[ωB97M-V/SMD//B3LYP-D4 with 12 explicit outer waters] reaction [V(H2O)6]³⁺ + H3SiO4⁻ ⇌ [V(H3SiO4)(H2O)5]²⁺ + H2O in aqueous solution, ligand, in any protonation state: silicate (remark: this method missed its lab check; the method's mean absolute error on like measurements is 2.5 log units): log₁₀ K_bind (25 °C) = 6.7, ΔG°_rxn(25 °C) = -38.5 kJ mol⁻¹
[ωB97M-V/SMD//B3LYP-D4 with 12 explicit outer waters] equilibrium [Cr(SO4)(H2O)5]⁺ + SO4²⁻ ⇌ [Cr(SO4)2(H2O)4]⁻ + H2O in aqueous solution, ligand, in any protonation state: sulfate (remark: this method missed its lab check; the method's mean absolute error on like measurements is 2.5 log units; a structure keeps a stray imaginary mode): log₁₀ K_bind (25 °C) = 4.4, ΔG°_rxn(25 °C) = -25.3 kJ mol⁻¹
[PBE0-D3(BJ)/SMD//B3LYP-D4 with no outer waters] [Ge(H2O)4]²⁺ + H2PO4⁻ = [Ge(H2PO4)(H2O)3]⁺ + H2O (aqueous), ligand, in any protonation state: phosphate (remark: the same calculation in ωB97M-V/SMD missed its lab check; the method's mean absolute error on like measurements is 10.0 log units): log₁₀ K_bind (25 °C) = 13.4
[ωB97M-V/C-PCM//B3LYP-D4 with no outer waters] [Sc(H2O)7]³⁺(aq) + C10H12N2O8⁴⁻(aq) ⇌ [Sc(C10H12N2O8)(H2O)]⁻(aq) + 6 H2O, ligand, in any protonation state: ethylenediaminetetraacetate (remark: the same calculation in ωB97M-V/SMD missed its lab check): log₁₀ K_bind (25 °C) = 85.5
[PBE0-D3(BJ)/SMD//B3LYP-D4 with no outer waters] binding of C6H5O7³⁻ to [Ge(H2O)4]²⁺ in water to give [Ge(C6H5O7)]⁻ and 4 H2O, ligand, in any protonation state: citrate (remark: the same calculation in ωB97M-V/SMD missed its lab check; the method's mean absolute error on like measurements is 10.0 log units): log₁₀ K_bind (25 °C) = 44.6
[ωB97M-V/C-PCM//B3LYP-D4 with no outer waters] Ru(C2H4NO2)2(H2O)2+ + C2H4NO2- = Ru(C2H4NO2)3 + 2 H2O (in aqueous solution), ligand, in any protonation state: glycinate (remark: the same calculation in ωB97M-V/SMD missed its lab check): log₁₀ K_bind (25 °C) = 23.8
[PBE0-D3(BJ)/SMD//B3LYP-D4 with no outer waters] the aqueous equilibrium [Sn(NH2OH)(H2O)4]²⁺ + NH2OH ⇌ [Sn(NH2OH)2(H2O)2]²⁺ + 2 H2O, ligand, in any protonation state: hydroxylamine (remark: the same calculation in ωB97M-V/SMD missed its lab check; the method's mean absolute error on like measurements is 10.0 log units): log₁₀ K_bind (25 °C) = 4.9
[ωB97M-V/SMD//B3LYP-D4 with no outer waters] Ru(H2PO4)2(H2O)4+ + H2PO4- = Ru(H2PO4)3(H2O)3 + H2O (aqueous), ligand, in any protonation state: phosphate (remark: this method missed its lab check; the method's mean absolute error on like measurements is 9.3 log units): log₁₀ K_bind (25 °C) = 7.8, ΔG°_rxn(25 °C) = -44.2 kJ mol⁻¹
[DLPNO-CCSD(T)/CBS//B3LYP-D4 plus ωB97M-V/SMD solvation with no outer waters] displacement of 2 H2O from aqueous [Pt(C2O4)(H2O)2] by C2O4²⁻ to form [Pt(C2O4)2]²⁻, ligand, in any protonation state: oxalate (remark: the same calculation in ωB97M-V/SMD missed its lab check; the method's mean absolute error on like measurements is 9.5 log units): log₁₀ K_bind (25 °C) = 18.9
[PBE0-D3(BJ)/SMD//B3LYP-D4 with no outer waters] the aqueous equilibrium [Ba(H2O)9]²⁺ + C5H7O2⁻ ⇌ [Ba(C5H7O2)(H2O)7]⁺ + 2 H2O, ligand, in any protonation state: acetylacetonate (remark: the same calculation in ωB97M-V/SMD missed its lab check; the method's mean absolute error on like measurements is 10.0 log units): log₁₀ K_bind (25 °C) = 5.3
[r²SCAN-D4/SMD//B3LYP-D4 with no outer waters] substitution of C3H4N2 for H2O in aqueous [Zn(C3H4N2)2(H2O)4]²⁺ to form [Zn(C3H4N2)3(H2O)3]²⁺, ligand, in any protonation state: imidazole (remark: the same calculation in ωB97M-V/SMD missed its lab check; the method's mean absolute error on like measurements is 10.1 log units): log₁₀ K_bind (25 °C) = 2.5
[PBE0-D3(BJ)/SMD//B3LYP-D4 with no outer waters] the aqueous equilibrium [Ce(C2O4)(H2O)7]⁺ + C2O4²⁻ ⇌ [Ce(C2O4)2(H2O)4]⁻ + 3 H2O, ligand, in any protonation state: oxalate (remark: the same calculation in ωB97M-V/SMD missed its lab check; the method's mean absolute error on like measurements is 10.0 log units): log₁₀ K_bind (25 °C) = 11.3